Q: What does r2SCAN+rVV10 give for a Ga atom (in C2H5Ga; bonded to C, and to 3 Ir of the surface) of reacted GaEt3 (split into C2H5Ga (on Ir) and 2 × C2H5 (on Ir)) on bare Ir(111) (coverage 0.98 per nm²) (remark: other products may be lower)?
A: The bond length Ga-C is 1.96 Å, the shortest bond length Ga-Ir (to the surface) is 2.48 Å, the longest bond length Ga-Ir (to the surface) is 2.54 Å and the height above the adsorbate-free surface's top heavy atom is 2.0 Å.